Computed values

crystal, symmetry, case, functional, remark, result
vacancy-compensated Sc-doped zinc-blende ZnO (Sc on 12.5% and vacancies on 6.25% of cation sites), -, "fully relaxed, single Zn39Sc6O48 SQS", GGA-PBEsol, not checked against measurements, energy above the wurtzite phase 30.6 meV per formula unit
amorphous oxide with a metal composition of In:Ga:Zn = 1:1:4, -, "Zn atom (with a share of the trapped electrons; neighbours O at 1.98, 2.04 and 2.07 Å; nearest metal Zn at 2.60 Å; 1.57 Å from the defect) at an O vacancy (charge 0; the missing O was bonded to 4 Zn; nearest metals Zn at 1.6 Å, Zn at 1.9 Å, Zn at 1.9 Å, Zn at 3.0 Å and In at 3.6 Å)", HSE06 ΔSCF on r2SCAN geometries, not checked against measurements; a learned potential made the glass, Zn 2p core-level binding energy shift relative to the Zn average in the defect-free film -0.18 eV
baddeleyite (ZrO2), -, "niobium-for-zirconium substitution neighboring an oxygen vacancy defect, charge +2, spin 1/2, on the O site with 3 Zr at a mean 2.09 Å, about C1 symmetry, nucleus: Zr with 6 O at 2.04 to 2.24 Å, 3.57 Å from the atom with the most spin", HSE06 hybrid DFT, hardly checked against measurements for such a metal; the isotropic part is numerically unsure by about 3 MHz; the isotropic part lacks core polarization, ⁹¹Zr hyperfine interaction tensor eigenvalue closest to zero 2.58 MHz; intermediate-magnitude principal value of the ⁹¹Zr hyperfine tensor 8.37 MHz; ⁹¹Zr hyperfine interaction tensor eigenvalue of greatest magnitude 10.4 MHz
bare C54-TiSi2(001), -, "Cl atom (bonded to Si, and to Ti of the surface; one of 2 alike) of intact adsorbed SiCl2, coverage 0.64 per nm²", RPBE ΔSCF on r2SCAN+rVV10 geometries, "its lab check passed, but had no case like this; the thin slab distorts; the surface is metastable, as it has a lower form; at best metastable, as a reacted form is lower", "binding energy of the Cl 2p3/2 photoemission line (zero at the Fermi level, calibrated using one measured line) 199.50 eV"
Ru, P63/mmc, "randomly placed Cu atoms on Ru sites, 3.1 per 100 lattice sites, atoms at rest, averaged over directions", r2SCAN + Kubo-Greenwood on PBEsol geometries, -, residual resistivity ρ_0 13.2 μΩ·cm; ratio of residual resistivity ρ_0 to defect content 4.2 μΩ cm per % of sites
gallium phosphide GaP, -, "oxygen-for-phosphorus substitution neighboring a silicon-for-gallium substitution, charge -1, spin 1/2, about C1 symmetry, nucleus: P with 4 Ga at 2.35 to 2.57 Å, 2.57 Å from the atom with the most spin", r2SCAN on HSE06 geometries, this charge is never the stable one, spin-up minus spin-down electron count in the atom's Voronoi cell 0.043 electrons
gaseous CoCl2(NCMe), -, name: (acetonitrile)dichlorocobalt, G0W0@ωB97X-D3(BJ)//ωB97X-D3(BJ), not checked against measurements, "binding energy of occupied level 13, counted from the highest, with levels of like energy grouped 14.0 eV; binding energy of occupied level 14, counted from the highest, with levels of like energy grouped 14.1 eV; binding energy of occupied level 15, counted from the highest, with levels of like energy grouped 14.3 eV; binding energy of occupied level 16, counted from the highest, with levels of like energy grouped 14.4 eV; binding energy of occupied level 17, counted from the highest, with levels of like energy grouped 14.4 eV; binding energy of occupied level 18, counted from the highest, with levels of like energy grouped 14.6 eV"
cleavage of Si2H6* into SiH3SiH2* + H* on a NiSi2(111) slab terminated by Si and pre-covered by 5.2 CH2CHCH2 per nm², -, lateral cell area: 1.15 nm², harmonic transition-state theory on rev-vdW-DF2, this method missed its lab check on clean surfaces' barriers; the surface itself rearranges; the layer rearranges into a lower form than its reference; the layer has a lower arrangement that the search missed; counts from the reactant's rearranged layer; the search may have missed a lower arrangement of the layer, base-10 logarithm of the forward reaction rate constant in s⁻¹ at 200 °C -3.9; base-10 logarithm of the forward reaction rate constant in s⁻¹ at 300 °C -1.0; base-10 logarithm of the forward reaction rate constant in s⁻¹ at 400 °C 1.1
the reaction RhCl3* → RhCl2* + Cl* on Si-terminated MnP-type RhSi(011) (axes b < a < c) precovered with 15.2 H per nm², -, 1.58 nm² cell, harmonic transition-state theory on r2SCAN+rVV10//rev-vdW-DF2, "the same calculation in rev-vdW-DF2 missed its lab check on clean surfaces' barriers; an adsorbed state may be short-lived; the saddle has no imaginary mode on a rigid slab; may be too fast, as any rise to the separated fragments isn't counted", base-10 logarithm of the forward reaction rate constant in s⁻¹ at 200 °C 4.4; base-10 logarithm of the forward reaction rate constant in s⁻¹ at 300 °C 5.7; base-10 logarithm of the forward reaction rate constant in s⁻¹ at 400 °C 6.7
3C-SiC, F-43m, "B on Si's site next to C on Si's site, in its lowest form at each charge", HSE06 hybrid DFT, the pair may not be bound; not checked against measurements, "relaxation volume for q = -1, E_F at the VBM -16.1 Å³; trace of the relaxation volume tensor for q = -1, E_F at the CBM -15.7 Å³; (dE_f/dε_∥)_min over orientations, (001) biaxial strain, tension positive, q = -1, E_F = E_VBM 306 meV/%; maximum dE_f/dε over defect orientations for biaxial tensile strain in the (001) plane, q = -1, E_F at the VBM 314 meV/%; lowest slope of formation energy vs. tensile strain among defect orientations, uniaxial stress along [110], charge -1, Fermi level at the valence band maximum 162 meV/%; formation energy change per unit tensile strain under [110] uniaxial stress, highest value over orientations, q = -1, E_F at the valence band maximum 166 meV/%"
amorphous In-Zn oxide (In:Zn = 1:2), -, "O atom (neighbours Zn at 2.00 Å (which has 4 O), In at 2.12 Å (5 O), In at 2.17 Å (5 O), In at 2.42 Å (6 O); 2.68 Å from the defect) at an O vacancy (charge +2; the missing O was bonded to 2 In and 2 Zn; nearest metals Zn at 2.2 Å, Zn at 2.7 Å, In at 2.8 Å, In at 3.0 Å and Zn at 3.1 Å), 1 eV broadening, energy scale calibrated to ZnO's measured peak", LAK with a full core hole on r2SCAN geometries, not checked against measurements; a learned potential made the glass, O K-edge XAS peak cross-section (1st of 3 peaks) 0.86 Mb; O K-edge absorption cross section at the 2nd of 3 peaks 0.64 Mb; O K-edge NEXAFS cross section at the 3rd of 3 maxima 0.69 Mb
"NH2/NH-terminated β-Si3N4(0001) (6.0 and 6.0 nm⁻², respectively)", -, "reaction N-SiH(NMe2)2* + NH3 + NH3 → N-SiH(NH2)(NMe2)* + HNMe2 + NH3 (co-reactant's ligand exchange; following N-H* + SiH(NMe2)3 → N-SiH(NMe2)2* + HNMe2; the grafted Si is bonded to one NH of the surface), lateral cell size 1.50 nm²", transition-state theory on HSE06-D3(BJ)//r2SCAN+rVV10 with a ωB97M-V cluster correction, r2SCAN+rVV10 missed its lab check on barriers, base-10 logarithm of the forward reaction rate constant (s⁻¹) from the adsorbed complex at 100 °C -13.4; base-10 logarithm of the forward reaction rate constant (s⁻¹) from the adsorbed complex at 200 °C -8.7; base-10 logarithm of the forward reaction rate constant (s⁻¹) from the adsorbed complex at 300 °C -5.6; base-10 logarithm of the forward reaction rate constant (s⁻¹) from the adsorbed complex at 400 °C -3.5
gaseous InCl(NMe3), -, name: chloro(trimethylamine)indium, binary-encounter-Bethe (BEB) theory on G0W0 levels//ωB97X-D3(BJ), not checked against measurements, total EI cross section (10 eV) 0.437 Å²; total EI cross section (12 eV) 1.70 Å²; total EI cross section (15 eV) 3.95 Å²; total EI cross section (20 eV) 8.21 Å²; total EI cross section (30 eV) 14.2 Å²; total EI cross section (50 eV) 19.0 Å²
"hydroxylated β-Ga2O3(010), with 5.8 terminal OH and 5.8 bridging OH per nm²", -, "C atom (in CH3O3S; bonded to 3 H and S) of the adsorbed product of the step OH* + MeSO3H → O3SMe* + H2O, coverage 0.73 per nm²", r2SCAN ΔSCF on r2SCAN+rVV10 geometries, "its lab check passed, but had no case like this; the product may have lower forms", "C 1s binding energy (referenced to the vacuum level of the adsorbate-free surface, calibrated to one measured line) 290.69 eV"
reaction in which H2O2 keeps its own O–O bond while splitting the Hf–O bond of HfF3–OSi(OH)3 (a cluster model of hafnium silicate) in water, -, "3 additional explicit waters, etchant concentration 1 mol/L, via initial coordination of the entering group to the metal", ωB97M-V/C-PCM//B3LYP-D4, "this method missed its lab check; the change with temperature is unreliable; B3LYP-D4 and ωB97M-V disagree, so the saddle may be misplaced; the metal has fewer neighbors than in many solids, so may react far more easily than its film; the metal may hold too few waters; ωB97M-V's barriers on metals are below measured ones; forms with a further bridge, which can be much lower, were left out", log10 of the Eyring rate constant per bond (s⁻¹) at 80 °C and 1 M etchant 5.2
clean (110) surface of InP, -, "recoil ejection of P from the surface, P bound to the surface by 3 P-In bonds and 0.01 Å lower than the top atom of the slab, kicked 50° off the outward normal along a random unobstructed azimuth, 1.47 nm² lateral cell, 0 K", r2SCAN meta-GGA, not checked against measurements, vertical dissociation energy for removing a neutral phosphorus atom at fixed geometry 5.42 eV
gallium nitride GaN, -, "oxygen-for-nitrogen substitution neighboring a nitrogen vacancy defect, charge +1, spin 1/2, about Cs symmetry, nucleus: Ga with 3 N at 1.94 to 1.97 Å, 3.12 Å from the atom with the most spin, mean of 2 alike", PBEsol on HSE06 geometries, the isotropic part lacks core polarization, "⁶⁹Ga isotropic hyperfine coupling 613 MHz; b(⁶⁹Ga) (axial hf term, A∥ = a + 2b) 28.0 MHz"
tetragonal molybdenum silicide MoSi2, I4/mmm, "free-standing (110) slab, 2.94 nm thick,, thickness: 13 atomic layers, top-side adsorbate: ordered F at 5.6 atoms/nm², temperature: 300 K, transport direction: [1-1-1], partitioning: atomic-sphere projection", r2SCAN meta-GGA, -, proportion of the total ballistic conductance G_bal on the Mo and Si atoms of plane 12 from the top 5.6 %; proportion of the total ballistic conductance G_bal on the Mo and Si atoms of plane 13 from the top 28.7 %
amorphous InGaZnO4 with 6.9 OH/nm², -, "band of the O-H stretch of OH bonded to Ga and In (one mode per cell) at the reacting site after the step O-H* + O-SiH2(NEt2)* → (O)2SiH2* + HNEt2 (earlier: SiH2(NEt2)2 binds at O-H and loses NEt2 as HNEt2), A_cell = 1.2 nm²", r2SCAN+rVV10, "one small patch, and a learned potential made the glass; the product may have lower forms", mean internuclear distance r of the bonds taking part in the stretch 0.965 Å; axial component of the bond's Cartesian interatomic force constant 48.8 eV/Å²
fivefold-coordinated site on ScF3(100), -, "ligand transfer F* + AlCl(CH3)2 → CH3* + AlFCl(CH3), which hands CH3 to a top Sc atom (originally bonded to 5 F; already with 2 CH3 in place of as many F), A = 1.62 nm² per surface cell", HSE06-D3(BJ)//r2SCAN+rVV10, r2SCAN+rVV10 missed its lab check on barriers; a lower path may exist, intrinsic barrier from the adsorbed state 2.72 eV; E_TS − E_separated reactants 0.35 eV
cubic Os-Al compound OsAl, Pm-3m, "free-standing (111) slab, 0.43 nm thick,, atomic layers: 5, termination: Al on both faces", RPBE on rescaled r2SCAN geometries, functionals differ widely on its moments, "g(E_F), electronic density of states per atom at the Fermi level 0.905 states/(eV atom)"
amorphous HfO2 with 6.7 OH groups/nm², -, "N atom (bonded to 2 C and Si, and to Hf of the surface) of intact adsorbed SiH3(NMe2), adsorbate coverage of 0.84 per nm²", r2SCAN on r2SCAN+rVV10 geometries, "one small patch, and a learned potential made the glass", "Bader atomic charge q(N) in the electronic ground state -1.51 e; Bader charge on N in the core-hole state, including the charge of the hole -1.32 e; change in adsorbate Bader electron population from the ground state to the core-hole state (overestimates electron transfer) 0.15"
Al(CH3)3* → Al(CH3)2* + CH3* on Al-terminated RuAl(100) with 1.9 PF3 nm⁻² preadsorbed, -, lateral cell area: 1.07 nm², harmonic transition-state theory on RPBE//rev-vdW-DF2, -, "300 °C reverse rate constant per site at unit coverages, log10(k/s⁻¹) 7.9; common logarithm of the reaction probability per surface collision from the gas phase at 300 °C, layer blocking not included -6.5"
"hydroxylated α-cristobalite SiO2(101) (single silanols, 4.9 OH/nm²)", -, "reaction Si-O-H* + Zr(NMe2)4 → Si-O-Zr(NMe2)3* + HNMe2 (next cycle's ligand exchange; following O-H* + SiCl4 → O-SiCl3* + HCl and then O-SiCl3* + H2O → O-SiCl2(OH)* + HCl and then O-SiCl2(OH)* + H2O → O-SiCl(OH)2* + HCl and then O-SiCl(OH)2* + H2O → O-Si(OH)3* + HCl; the grafted Si is bonded to one O of the surface), lateral cell size 1.63 nm²", r2SCAN+rVV10, not checked against measurements, energy of adsorption of the unreacted species (exothermic taken as negative) -1.63 eV; reaction energy from separated reactants to separated products -1.37 eV; E_rxn at the preferred site among those considered (non-interacting reactants to non-interacting products) -1.64 eV; reaction energy from isolated reactants to adsorbed products (before desorption) -2.10 eV; energy of desorption of the volatile reaction product 0.73 eV